DFT results

## InAsS3 (Cmc2_1), interstitial F atom
the study of a defect (r²SCAN+rVV10, against HSE06's band edges) results
defect's formation energy in mid-gap, under the growth that favours it: 1.14 eV
interstitial's formation energy in mid-gap, from its element: -2.02 eV

## stannite Cu2HgSnSe4 (I-42m), interstitial N
the study of a defect (r²SCAN, against HSE06's band edges) results
defect's formation energy in mid-gap, under the growth that favours it: 3.82 eV
interstitial's formation energy in mid-gap, from its element: 2.79 eV